Computed values

crystal  space group  theory  vibrational free energy (50 K) [meV/atom]  vibrational free energy (100 K) [meV/atom]  vibrational free energy (200 K) [meV/atom]  vibrational free energy (298 K) [meV/atom]  vibrational free energy (600 K) [meV/atom]  vibrational free energy (1000 K) [meV/atom]
HgTm  Pm-3m  r2SCAN meta-GGA  11  0.0  -39  -89  -288  -612